First-principles data

We ran DFT (r2SCAN) on a V_Si(H)_4 complex in the near-interface region of Si₃N₄ on Si(001) (Si side of interface 1, d = 3.8 Å) (remark: one site in one model; the defect moves or rebonds away from this site; includes a wider rearrangement of the stack; the carrier is trapped on other atoms nearby; not checked against measurements) and found that its EB (positive = exothermic binding) from 4 atomic H, same charge 0 on both sides of the reaction is 12.15 eV and its Eb relative to 4 isolated H atoms (Eb > 0 if bound), EF at the valence band maximum of Si is 12.15 eV.